DFT results

AuIn$_{3}$O$_{6}$ [P-1, no. 2] / r²SCAN / ρ: 8.56 g/cm3 / E$_{hull}$ (compound itself excluded from the hull): 31 meV atom⁻¹ / cohesive energy E$_{c}$: 4.17 eV/atom
Pd$_{30}$Zn$_{4}$As [Amm2, no. 38] / r²SCAN / ρ: 11.21 g/cm3 / E$_{hull}$ (compound itself excluded from the hull): 41 meV atom⁻¹ / cohesive energy E$_{c}$: 3.94 eV/atom / density of states at the Fermi energy: 1.04 per eV per atom
KBa$_{3}$ZnTa$_{3}$N$_{8}$ [P2$_{1}$/c, no. 14] / r²SCAN / ρ: 6.72 g/cm3 / E$_{hull}$ (compound itself excluded from the hull): -5 meV atom⁻¹ / cohesive energy E$_{c}$: 5.57 eV/atom
Ru$_{3}$OsSi$_{4}$ [Im-3m, no. 229] / r²SCAN / ρ: 10.11 g/cm3 / E$_{hull}$ (compound itself excluded from the hull): 22 meV atom⁻¹ / cohesive energy E$_{c}$: 6.28 eV/atom / density of states at the Fermi energy: 0.12 per eV per atom